DFT-PBEsol gives a supported Ru_6 cluster on NH2- and NH-covered β-Si3N4(10-10) (4.5 and 4.5 per nm², respectively) (lowest-energy structure found, unreacted with the surface) (remark: the same calculation in r2SCAN+rVV10 missed its lab check; the flat form isn't level) an energy per metal atom referenced to the bulk phase of the metal of 2.76 eV and a binding energy per atom relative to free atoms (positive = bound) of 5.01 eV.